Calculated properties

When monoclinic lithium iron oxide Li₂FeO₃ [C2, #5] is calculated with r2SCAN+U, the b-axis hole effective mass is 4.2 m0 and the hole effective mass along the a axis is 6.8 m0.

We ran DFT (r2SCAN) on tetragonal B₂C₂Ra [I4/mcm, #140] and found that its in-plane (ab) hole effective mass is 0.37 m0 and its hole effective mass along the c axis is 0.73 m0.

When monoclinic cesium sodium fluoride CsNaF₃ [C2/m, #12] is calculated with DFT (r2SCAN), the b-axis hole effective mass is 10 m0 and the hole effective mass along the a axis is 12 m0.

We ran r2SCAN+rVV10 on hexagonal MoSe₃TeW [P6̄m2, #187] and found that its in-plane (ab) hole effective mass is 0.63 m0.

We ran r2SCAN+U+rVV10 on monoclinic thallium molybdenum chloride Tl₃MoCl₇ [Cm, #8] and found that its b-axis hole effective mass is 0.97 m0, its hole effective mass at 9 degrees from the crystallographic c direction is 2.0 m0 and its effective mass of holes at 9° to the bc-plane normal is 7.7 m0.

We ran r2SCAN+rVV10 on Cs8In2O7 [P21/c] and found that its hole effective mass at 2° from the a axis is 7.4 m0 and its hole effective mass perpendicular to that direction is 11 m0.

When rhombohedral CN₂OSr₂ [R3̄m, #166] is calculated with DFT (r2SCAN), the in-plane (ab) hole effective mass is 1.8 m0 and the hole effective mass along the c axis is 1.2 m0.

When monoclinic BS₂ [P2₁/c, #14] is calculated with r2SCAN+rVV10, the b-axis hole effective mass is 1.3 m0, the hole effective mass along the c axis is 4.7 m0 and the mh* normal to the bc plane is 32 m0.

When rhombohedral AgAsO₈S₂ [R3̄, #148] is calculated with DFT (r2SCAN), the in-plane (ab) hole effective mass is 2.4 m0 and the hole effective mass along the c axis is 5.1 m0.

When NaAg2YF6 [C2/m] is calculated with DFT (r2SCAN), the b-axis hole effective mass is 6.3 m0, the hole mass along an axis tilted 5° from [101̄] is 13 m0 and the mh at 24° to the (001) plane normal is 37 m0.

We ran r2SCAN+rVV10 on monoclinic rubidium gallium sulfide RbGa₃S₅ [P2₁/c, #14] and found that its hole effective mass at 5° from the a axis is 1.6 m0, its b-axis hole effective mass is 2.4 m0 and its mh at 5° to the (001) plane normal is 8.8 m0.

We ran r2SCAN+rVV10 on triclinic yttrium platinum iodide Y₆PtI₁₀ [P1̄, #2] and found that its hole effective mass at 15° from the b axis is 0.83 m0, its effective mass of holes at 24° to the bc-plane normal is 2.0 m0 and its mh at 6° to the (001) plane normal is 8.8 m0.

We ran r2SCAN+rVV10 on monoclinic C₂HCsN₈ [Pc, #7] and found that its hole effective mass along the a axis is 3.9 m0.

When Cs2B12Cl12 [R-3] is calculated with DFT (r2SCAN), the in-plane (ab) hole effective mass is 34 m0.

When triclinic rubidium cobalt palladium bromide RbCo₂PdBr₈ [P1̄, #2] is calculated with r2SCAN+U+rVV10, the hole mass along an axis tilted 16° from [11̄1̄] is 1.1 m0, the hole effective mass at 29° from the b axis is 2.4 m0 and the hole mass along an axis tilted 21° from [11̄1] is 5.7 m0.

When LiPbMnO4 [Imma] is calculated with r2SCAN+U, the hole effective mass along the c axis is 1.6 m0, the hole effective mass along the a axis is 2.5 m0 and the b-axis hole effective mass is 5.3 m0.

We ran r2SCAN+rVV10 on K2Hg3Ge2Se8 [Aea2] and found that its b-axis hole effective mass is 0.67 m0, its hole effective mass along the a axis is 0.82 m0 and its hole effective mass along the c axis is 0.85 m0.

When C16H28CoN2O8 [P-1] is calculated with r2SCAN+rVV10, the hole effective mass at 10 degrees from the crystallographic c direction is 9.7 m0 and the effective mass of holes at 9° to the bc-plane normal is 20 m0.

When TiNbF6 [I4/mmm] is calculated with r2SCAN+U, the in-plane (ab) hole effective mass is 7.0 m0 and the hole effective mass along the c axis is 3.6 m0.

We ran r2SCAN+U+rVV10 on monoclinic Br₁₂K₄OTi₄ [C2/m, #12] and found that its hole effective mass at 13° from the a axis is 4.3 m0, its mh at 13° to the (001) plane normal is 6.3 m0 and its b-axis hole effective mass is 16 m0.

When K3GeO3(NH2) [P-1] is calculated with DFT (r2SCAN), the hole mass along an axis tilted 19° from [101] is 23 m0 and the hole mass along an axis tilted 20° from [110] is 29 m0.

When triclinic C₃₂H₃₀Ag₂N₄O₈ [P1̄, #2] is calculated with r2SCAN+rVV10, the hole effective mass along the a axis is 2.9 m0 and the effective mass of holes along c* is 27 m0.

We ran DFT (r2SCAN) on monoclinic La₂MgO₁₂Sr₂Ti₃ [P2₁/c, #14] and found that its hole effective mass along the c axis is 1.4 m0 and its b-axis hole effective mass is 3.0 m0.

When orthorhombic AgCaLaSSe₂ [Cmcm, #63] is calculated with r2SCAN+rVV10, the hole effective mass along the c axis is 0.96 m0, the hole effective mass along the a axis is 0.98 m0 and the b-axis hole effective mass is 1.8 m0.

We ran r2SCAN+rVV10 on tetragonal gallium tin telluride Ga₂SnTe [I4̄2d, #122] and found that its in-plane (ab) hole effective mass is 0.36 m0 and its hole effective mass along the c axis is 0.35 m0.

We ran DFT (r2SCAN) on orthorhombic calcium magnesium technetium nitride CaMg₂TcN₄ [Pmn2₁, #31] and found that its hole effective mass along the c axis is 3.8 m0, its hole effective mass along the a axis is 4.5 m0 and its b-axis hole effective mass is 12 m0.

When trigonal potassium aluminum tungsten oxide KAlW₂O₈ [P3̄m1, #164] is calculated with DFT (r2SCAN), the in-plane (ab) hole effective mass is 2.3 m0 and the hole effective mass along the c axis is 5.2 m0.

When monoclinic lithium neptunium sulfide Li₃NpS₄ [P2/c, #13] is calculated with DFT (r2SCAN), the b-axis hole effective mass is 1.8 m0, the hole effective mass along the c axis is 2.7 m0 and the mh* normal to the bc plane is 38 m0.

When monoclinic GeMnS₃ [P2₁/c, #14] is calculated with r2SCAN+rVV10, the hole effective mass along the c axis is 1.2 m0 and the b-axis hole effective mass is 2.2 m0.

When rhombohedral cerium iron bromide Ce₇FeBr₁₂ [R3̄, #148] is calculated with r2SCAN+rVV10, the hole effective mass along the c axis is 2.0 m0.

When monoclinic manganese chloride MnCl₃ [C2/c, #15] is calculated with r2SCAN+U+rVV10, the hole mass along an axis tilted 18° from [101̄] is 6.9 m0, the hole mass along an axis tilted 14° from [101] is 21 m0 and the b-axis hole effective mass is 23 m0.

When DyHBr2 [R3m] is calculated with r2SCAN+rVV10, the in-plane (ab) hole effective mass is 1.6 m0 and the hole effective mass along the c axis is 0.90 m0.